DFT results

[r2SCAN+rVV10] SrIn8Bi6 in R-3: Bader volume averaged over Sr sites = 21.7 Å3, Bader volume averaged over In sites = 29.6 Å3, Bader volume averaged over Bi sites = 38.5 Å3
[r2SCAN] Rh2SbTe in P-6m2: Bader volume averaged over Rh sites = 17.5 Å3, Bader volume averaged over Sb sites = 20.6 Å3, Bader volume averaged over Te sites = 22.7 Å3
[r2SCAN] Ca2Cu3ZnAl4 in P-4m2: Bader volume averaged over Ca sites = 14.0 Å3, Bader volume averaged over Cu sites = 25.6 Å3, Bader volume averaged over Zn sites = 22.4 Å3, Bader volume averaged over Al sites = 13.4 Å3
[r2SCAN+rVV10] NH4InI3 in Pmm2: Bader volume averaged over N sites = 17.6 Å3, Bader volume averaged over H sites = 4.2 Å3, Bader volume averaged over In sites = 21.0 Å3, Bader volume averaged over I sites = 52.5 Å3
[r2SCAN+U] W3O8 in Pbam: Bader volume averaged over W sites = 9.6 Å3, Bader volume averaged over O sites = 13.8 Å3
[r2SCAN+rVV10] K3AuI2 in Immm: Bader volume averaged over K sites = 22.6 Å3, Bader volume averaged over Au sites = 54.4 Å3, Bader volume averaged over I sites = 60.8 Å3
[r2SCAN] Y3Pd3InAl2 in Amm2: Bader volume averaged over Y sites = 15.7 Å3, Bader volume averaged over Pd sites = 28.1 Å3, Bader volume averaged over In sites = 24.0 Å3, Bader volume averaged over Al sites = 14.7 Å3
[r2SCAN] Pd5InSn in P4/mmm: Bader volume averaged over Pd sites = 17.9 Å3, Bader volume averaged over In sites = 14.8 Å3, Bader volume averaged over Sn sites = 17.0 Å3
[r2SCAN] UCu4Au in F-43m: Bader volume averaged over U sites = 19.0 Å3, Bader volume averaged over Cu sites = 12.6 Å3, Bader volume averaged over Au sites = 21.0 Å3
[r2SCAN] Sc2MgZn3 in P4/mmm: Bader volume averaged over Sc sites = 12.2 Å3, Bader volume averaged over Mg sites = 6.6 Å3, Bader volume averaged over Zn sites = 25.8 Å3
[r2SCAN] Mg2CoSn2 in C2/c: Bader volume averaged over Mg sites = 7.6 Å3, Bader volume averaged over Co sites = 19.9 Å3, Bader volume averaged over Sn sites = 36.9 Å3
[r2SCAN] Ca8Cu2Zn in Cm: Bader volume averaged over Ca sites = 22.4 Å3, Bader volume averaged over Cu sites = 57.5 Å3, Bader volume averaged over Zn sites = 61.1 Å3
[r2SCAN] Ca2RhSn2 in C2/m: Bader volume averaged over Ca sites = 15.2 Å3, Bader volume averaged over Rh sites = 27.7 Å3, Bader volume averaged over Sn sites = 34.6 Å3
[r2SCAN] La3AuSn3 in C2/m: Bader volume averaged over La sites = 25.6 Å3, Bader volume averaged over Au sites = 28.3 Å3, Bader volume averaged over Sn sites = 33.6 Å3
[r2SCAN+rVV10] K2ThCl6 in P21/c: Bader volume averaged over K sites = 21.4 Å3, Bader volume averaged over Th sites = 19.8 Å3, Bader volume averaged over Cl sites = 35.8 Å3
[r2SCAN] Au6Zn8Sn in R-3: Bader volume averaged over Au sites = 22.8 Å3, Bader volume averaged over Zn sites = 14.0 Å3, Bader volume averaged over Sn sites = 19.5 Å3
[r2SCAN] ScMg2Pd5 in I4/mmm: Bader volume averaged over Sc sites = 10.2 Å3, Bader volume averaged over Mg sites = 5.4 Å3, Bader volume averaged over Pd sites = 20.9 Å3
[r2SCAN+rVV10] RbHS3 in P21: Bader volume averaged over Rb sites = 27.8 Å3, Bader volume averaged over H sites = 4.5 Å3, Bader volume averaged over S sites = 29.5 Å3
[r2SCAN+rVV10] C28H30N4NiO8 in P-1: Bader volume averaged over N sites = 14.9 Å3, Bader volume averaged over H sites = 5.3 Å3, Bader volume averaged over Ni sites = 8.8 Å3, Bader volume averaged over C sites = 9.9 Å3, Bader volume averaged over O sites = 16.3 Å3
[r2SCAN] YHfF7 in P21: Bader volume averaged over Y sites = 11.8 Å3, Bader volume averaged over Hf sites = 9.8 Å3, Bader volume averaged over F sites = 15.6 Å3
[r2SCAN] Y2CuAuGe2 in P3m1: Bader volume averaged over Y sites = 15.3 Å3, Bader volume averaged over Cu sites = 17.6 Å3, Bader volume averaged over Au sites = 25.5 Å3, Bader volume averaged over Ge sites = 22.9 Å3
[r2SCAN] V2Fe3Al in Cmmm: Bader volume averaged over V sites = 9.9 Å3, Bader volume averaged over Fe sites = 15.0 Å3, Bader volume averaged over Al sites = 6.8 Å3
[r2SCAN] α-cristobalite SiO2 in P41212: Bader volume averaged over Si sites = 2.7 Å3, Bader volume averaged over O sites = 19.1 Å3
[r2SCAN] Ag5SF5 in C2/m: Bader volume averaged over Ag sites = 17.3 Å3, Bader volume averaged over S sites = 17.2 Å3, Bader volume averaged over F sites = 13.8 Å3